Calculated properties

[PBEsol ΔSCF on HSE06 geometries] pseudomorphic Si0.5Ge0.5/Si(001), Ge atom (bonded to 2 Si at 2.40 to 2.41 Å and 2 Ge at 2.43 to 2.44 Å; 3.9 Å from the defect's centre; 4.9 Å into the Si0.5Ge0.5 from the interface) at a Si vacancy (charge -1; spin moment 1 μB; 2.1 Å into the Si0.5Ge0.5 from the interface) in a stack (remark: atoms' shifts narrowly missed their lab check; one small model of the interface; the mean of any spin-split line): EB(Ge 2p) − ⟨EB⟩(Ge 2p inside defect-free Si0.5Ge0.5) = -0.26 eV
[HSE06 ΔSCF] (001)Ge/GeO2 structure, Ge atom (bonded to 4 O at 1.73 to 1.75 Å; 1.5 Å into the amorphous GeO2 from the interface) in a stack (remark: atoms' shifts narrowly missed their lab check; one small model of the interface; includes this model's interface dipole): Ge 2p core-level shift with respect to the mean binding energy in the germanium interior = 2.07 eV
[HSE06 ΔSCF on r2SCAN geometries] diamond-cubic Ge in Fd-3m, pair made of a substitutional As atom and a substitutional Sn atom, at the measured lattice, charge +1, atom: Ge with 3 Ge at 2.45 to 2.46 Å and 1 As at 2.48 Å, 2.5 Å from the defect (remark: such values missed their lab check; one k-point can split like atoms by about 0.3 eV): Ge 2p core-level shift relative to the perfect crystal = 0.56 eV
[r2SCAN ΔSCF on HSE06 geometries] (001)Ge/HfO2 structure, Ge atom (bonded to 3 Ge at 2.51 to 2.61 Å; 0.0 Å from the defect's centre; 0.2 Å into the Ge from the interface) at a Ge dangling bond (backed by three Ge) (charge -1; 0.2 Å into the Ge from the interface) in a stack (remark: atoms' shifts narrowly missed their lab check; one small model of the interface): ΔBE(Ge 2p) vs. the interior mean of defect-free Ge = -0.91 eV
[PBEsol ΔSCF on HSE06 geometries] SiO2 on Si0.75Ge0.25(001) strained to Si, Ge atom (bonded to 4 Si at 2.41 to 2.70 Å; 2.1 Å from the defect's centre; 6.6 Å into the Si0.75Ge0.25 from the interface) at a Ge vacancy (charge -2; 7.7 Å into the Si0.75Ge0.25 from the interface) in a stack (remark: atoms' shifts narrowly missed their lab check; one small model of the interface; the alloy is an ordered stand-in): ΔEB(Ge 2p) relative to the same atom in the defect-free system = -0.92 eV, initial-state contribution to the Ge 2p core-level shift relative to the same atom without the defect = -0.84 eV, core-hole screening contribution to the Ge 2p shift with respect to the same atom in the absence of the defect = -0.08 eV